With r2SCAN+rVV10, we obtain for C15H14F2N2O [P21212] a mean electron effective mass of 1.90 m_e.

With r2SCAN+rVV10, we obtain for C12H15NO2 [P21] a mean electron effective mass of 4.40 m_e.